Calculated properties

α-Al2O3, Cd incorporated on the Al sublattice, charge state -1 by PBEsol (partly with r²SCAN force constants) + T-matrix (remark: not checked against measurements; the defect's scattering is probably a little low; a weak resonance can come from the cell's size) → resonance frequency for phonon scattering 3.2 THz
cubic BN, Co incorporated on the B sublattice, defect charge -1, spin magnetic moment 3 μB by PBEsol (partly with r²SCAN force constants) + T-matrix (remark: not checked against measurements; the defect's scattering is probably a little low; a weak resonance can come from the cell's size; leaves out scattering by the defect's spin or reorientation) → resonance frequency for phonon scattering 6.9 THz
cubic C (Fd-3m), substitutional Sb, charge state q = 0, spin S = 1/2 by PBEsol (partly with r²SCAN force constants) + T-matrix (remark: not checked against measurements; leaves out scattering by the defect's spin or reorientation; rough, as its electronic state depends on the k-points; the force constants are rough; sensitive to a small gap between the defect's levels) → resonance frequency for phonon scattering 5.8 THz
zincblende BP (F-43m), In incorporated on the B sublattice, zero net charge by r²SCAN + T-matrix (remark: not checked against measurements) → resonance frequency for phonon scattering 3.5 THz
3C-SiC (F-43m), Sb incorporated on the Si sublattice, charge state +1 by PBEsol (partly with r²SCAN force constants) + T-matrix (remark: not checked against measurements; the defect's scattering is probably a little low; a weak resonance can come from the cell's size; from a small supercell, whose images affect the defect strongly) → resonance frequency for phonon scattering 4.6 THz
beta-Si3N4, Fe incorporated on the Si sublattice, defect charge -2, spin magnetic moment 4 μB by r²SCAN + T-matrix (remark: not checked against measurements; the defect's scattering is probably a little low; a weak resonance can come from the cell's size; leaves out scattering by the defect's spin or reorientation; this method makes the pure crystal's conductivity far too high) → resonance frequency for phonon scattering 3.2 THz
zincblende ZnTe, Cd incorporated on the Zn sublattice, zero net charge by HSE06 (partly with r²SCAN force constants) + T-matrix (remark: not checked against measurements; a lower structure may have been missed; this charge state may not be the stable one) → resonance frequency for phonon scattering 1.3 THz
diamond-cubic Ge (Fd-3m), interstitial Cu, charge +1 by HSE06 (partly with r²SCAN force constants) + T-matrix (remark: not checked against measurements; rough, as an atom is too loosely held to be harmonic; rough, as it relaxed to another structure than r2SCAN's; that move may be an artifact of one k-point) → resonance frequency for phonon scattering 1.4 THz